{"compound": "WTaS2Se2", "system": "freestanding sheet, -0.8% uniaxial strain in its plane, at right angles to a shortest lattice vector", "method": "PBEsol", "transverse strain in the plane [%]": 0.192}